Formula; Case; Method; Remark; Result
diffusion of the pair of substitutional Cl and a vacancy on Si sites along the (011) twin boundary in C54 TiSi2; a < b < c; DFT-r2SCAN; not checked against measurements; "energy barrier to migration along [100] 2.54 eV; energy barrier to migration along [01-1] 2.22 eV; lowest-direction migration energy relative to bulk 1.06 eV; migration barrier in the easiest direction minus the bulk's, plus the segregation energy -0.04 eV"
β-Si₃N₄(0001) with 6.0 NH₂/nm² and 6.0 NH/nm²; "band of the antisymmetric Si-N stretch of NH bonded to two Si (mixed with the rock of NH2 bonded to Si; one mode per cell) at the reacting site after the step N-H* + Hf(NEtMe)4 → N-Hf(NEtMe)3* + HNEtMe, cell area 1.5 nm²"; r²SCAN+rVV10; the product may have lower forms; weight of the assigned motion in the band 45 %